1. TeO2/SnS2 heterobilayer: r²SCAN+rVV10 with HSE06 band edges (remark: this method failed a lab check: barrier for holes) hole barrier from the lower sheet into the upper -0.760 eV